Simulation summary

triclinic Mg1 O5 Ta3 in P-1, #2
functional: DFT-r2SCAN
G: 97 GPa
tensile modulus: 242 GPa

cubic Cr2 Os1 in Fd-3m, #227
functional: DFT-PBE
G: 144 GPa
tensile modulus: 372 GPa